Simulation summary

When Cl (space group Cmce, No. 64) is calculated with r2SCAN+rVV10, the dE_g/dP is -40.7 meV/GPa, the theoretical derivative of the band gap with respect to ln V is 0.48 eV, the theoretical dE_g^dir/d ln V is 0.48 eV and the incompressibility K is 11.8 GPa. Measurements on Cl (Cmce) find a bulk modulus of 11.7 GPa (solid, pressure derivative assumed 5.2, diamond-anvil XRD).

When Ag2Bi2O2SeS (space group P4mm, No. 99) is calculated with r²SCAN, the dE_g/dP is 14.7 meV/GPa, the theoretical derivative of the band gap with respect to ln V is -1.20 eV, the theoretical dE_g^dir/d ln V is -3.86 eV and the incompressibility K is 81.6 GPa.